Calculated properties

Within r²SCAN, Zn2SiO5 (Imm2) is found to have a formation energy from the elements of -1.87 eV per atom.

Mg2Ni3Cu (11-26) (R-3m) (without spin polarization) was studied in r²SCAN, where its vacuum work function equals 4.12 eV.

W18O53(O2) (P-1) was studied in r²SCAN (remark: or more), where its maximum eigenvalue of the hole effective-mass tensor equals 50 m₀.

Y2MgNiO6 (P2_1/c) was studied in r2SCAN+U, where its formation energy from the elements equals -2.85 eV per atom.

Ti16Ge8O47Te (P1) was studied in HSEsol, where its calculated energy gap equals 3.30 eV.

Within r²SCAN, In3As5O12 (I-43m) is found to have a density of 5.56 g cm⁻³, a ΔE vs. competing phases of 20 meV/atom and an atomisation energy per atom of 4.25 eV per atom.

CaYSi2Te6 (R3) was studied in r2SCAN+rVV10, where its total magnetic moment per atom equals 0.00 μB per atom.

The (201) surface of CaCu4Zn5In2 (P4/mbm) was studied in r²SCAN, where its surface energy σ equals 1.16 J/m².

MgMoS4 (C2/m) was studied in HSE06, where its calculated minimum direct energy gap equals 1.83 eV.

Within r²SCAN, Fe7Co8Al (Pm-3m) is found to have a density of 8.08 g cm⁻³, a ΔE vs. competing phases of 1 meV/atom, an atomisation energy per atom of 4.89 eV per atom and a DOS at EF of 0.25 per eV per atom.

KRh2Sb2 (I4/mmm) was studied in r2SCAN+rVV10, where its formation energy from the elements equals -0.53 eV per atom.

Ba3Lu(AsO4)3 (R3c) was studied in HSE06, where its total magnetic moment per atom equals 0.00 μB per atom.

Y2Te3 (R-3m) was studied in r2SCAN+rVV10, where its density equals 5.39 g cm⁻³, its ΔE vs. competing phases equals 74 meV/atom and its atomisation energy per atom equals 4.85 eV per atom.

Nb2FeAl3 (Cmcm) was studied in r2SCAN, from the Fermi surface, where its mean plasma frequency equals 2.78 eV.

PbTa2N2Cl6 (C2/m) was studied in r2SCAN+rVV10, where its density equals 5.59 g cm⁻³, its ΔE vs. competing phases equals 21 meV/atom and its atomisation energy per atom equals 4.87 eV per atom.

wolframite-type InVO4 (P2/c) was studied in HSE06, where its calculated energy gap equals 3.05 eV.

Within r²SCAN, Tl2U2O7 (Imma) is found to have a density of 8.55 g cm⁻³, a ΔE vs. competing phases of -43 meV/atom and an atomisation energy per atom of 5.85 eV per atom.

Within r2SCAN+rVV10, Rb2SnTe3 (C2/m) is found to have a calculated energy gap of 0.87 eV.

Within r²SCAN, Sr5NiCu4 (010) (Cmcm) (without spin polarization) is found to have a surface energy σ of 0.34 J/m².

BeAl7Ta16O48 (Cmmm) was studied in r2SCANh, where its density equals 8.42 g cm⁻³ and its ΔE vs. competing phases equals 51 meV/atom.

Cu2MgTiO4 (C2/c) was studied in the study of doping limits (r2SCAN, against HSE06's band edges), where its Fermi-level limit for hole doping, measured upward from the top of the valence band equals 0.23 eV and its n-type dopability limit below the conduction-band minimum (CBM) equals 1.28 eV.

Within HSE06, Al2Ge3O9 (P2/m) is found to have a volume per atom of 9.5 Å³/atom.

Within HSE06, Cu2ZnGeTeS3 (Cm) is found to have a calculated energy gap of 1.17 eV.

SrW4Re2N9 (Amm2) was studied in r²SCAN, where its total magnetic moment per atom equals 0.00 μB per atom.

Within r²SCAN, CrBe31C16 (I-43m) (remark: the magnetic order is undecided) is found to have a maximum local magnetic moment of 2.45 μB, a μ_0M_s of 0.14 T, an absolute value of the spin polarization at EF of 100 % and a ferromagnetic stabilization energy relative to the lowest competing magnetic order of -1 meV per magnetic atom.

Within r²SCAN, Ti2Si (P6_3/mmc) is found to have a B0 of 148 GPa.

Li4Ca3Si2N6 (C2/m) was studied in r2SCAN+rVV10, where its formation energy from the elements equals -1.20 eV per atom.

Ba5Ru2O9I2 (P63/mmc) was studied in r²SCAN, where its volume per atom equals 22.5 Å³/atom.

Mn6Sn2C (Fm-3m) was studied in r²SCAN, where its maximum local magnetic moment equals 3.24 μB, its μ_0M_s equals 0.00 T, its absolute value of the spin polarization at EF equals 0.00 % and its ferromagnetic stabilization energy relative to the lowest competing magnetic order equals -95 meV per magnetic atom.

Pd5Si2 (C2/c) was studied in r²SCAN, where its elastic shear modulus equals 33 GPa and its E-modulus equals 93 GPa.

Within r2SCAN+rVV10, AcSe2 (P2_1/c) is found to have a density of 7.52 g cm⁻³, a ΔE vs. competing phases of -88 meV/atom and an atomisation energy per atom of 5.16 eV per atom.

The (01-11) surface of SrMg2N2 (P-3m1) was studied in r2SCAN+rVV10, where its VBM depth below vacuum (semi-local functional) equals 3.03 eV and its semi-local DFT electron affinity (EA) equals 0.59 eV.